## the transition state of the gas-phase protolysis MoO2F2 + (CH3)3CNH2 → MoO2((CH3)3CNH)F + HF, singlet path
ωB97X-D3(BJ) results
Mo-F distance (breaking bond): 2.44 Å
Mo-F Mayer bond order (breaking bond): 0.28
H-N distance (breaking bond): 1.42 Å
H-N Mayer bond order (breaking bond): 0.28
Mo-N distance (forming bond): 2.04 Å
Mo-N Mayer bond order (forming bond): 0.80